Formula; Symmetry; System; Theory; Remark; Result
Cd3PBrI2; Pm; -1.5% uniaxial strain along [010]; r2SCAN meta-GGA; -; "a-axis lattice constant 7.245 angstrom; lattice parameter b 4.369 angstrom; c-axis length 7.817 angstrom; volumetric mass density 4.711 g/cm³; mean NN distance 2.634 angstrom; smallest first-neighbour distance of bromine 2.792 angstrom"
CaAuLi; Imm2; at 6 GPa; DFT-LDA; -; mean density of states in a window of roughly ±0.2 eV centred on EF 0.463 states/eV per atom
Cd1 Sn2 Te4 Zn1; C2/m, No. 12; -; PET-MAD-S 1.6 (machine-learned potential); without LO-TO splitting; maximum zone-center phonon frequency (no LO-TO splitting) 134 cm-1
Br1 Cl5 Fr2 Mn2; Amm2, No. 38; -; HSE06 hybrid DFT; not the ground state; "ω_max(Γ) of the simulation cell 265.6 cm-1; maximum local spin moment 4.611 μB; enthalpy of mixing ΔH_mix from the P63/mmc end members FrMnCl3 and FrMnBr3 1.609 meV/atom"